{"formula": "RbKTiCl6", "sg": "F-43m", "case": "neutral K-on-Rb antisite, 36-atom cell, from the pure elements", "xc": "DFT-PBEsol", "defect formation energy [eV]": 0.13}
{"formula": "ordered Ga1.5Al0.5O3", "sg": "R3", "case": "Si replacing Al, 1 out of 4", "xc": "MACE-MPA-0 (machine-learned potential)", "substitution energy [eV]": 1.30}